Simulation summary

At the r²SCAN+rVV10 level, Fm-3m Al(110) on I4/mmm Na3PaF8(110) (remark: this method failed a lab check: work of separation) shows an interface separation energy of 0.659 J m-2.
According to r2SCAN, Pd in the Ag matrix (T = 600 K) has a grain boundary segregation free energy of -0.020 eV, a lowest site segregation energy ΔE_seg of -0.025 eV and a solute relaxation volume of -3.04 Å3.
At the r²SCAN+rVV10 with HSE06 band edges level, a LaOI/phosphorene heterobilayer (remark: this method failed a lab check: barrier for holes) shows a barrier height for holes going from phosphorene to LaOI of 1.62 eV.
According to r²SCAN+rVV10 with HSE06 band edges, Pm-3m Na3OCl(100) on R-3m NaScO2(10-14) has a barrier height for holes going from Na3OCl to NaScO2 of 0.160 eV and a barrier height for electrons going from NaScO2 to Na3OCl of -1.97 eV.